First-principles data

| crystal | system | theory | shortest adsorbate–surface N–Cu distance [angstrom] |
|---|---|---|---|
| N2H4 adsorbed on bare Cu(111) | coverage 1.14 per nm², intact | rev-vdW-DF2 | 2.17 |